r²SCAN+U run on CaNiMoO(PO4)2 (Pnma) finished: effective mass of electrons = 21.00 m₀
r²SCAN+rVV10 run on C4H11NO4 (Pca2_1) finished: effective mass of electrons = 6.70 m₀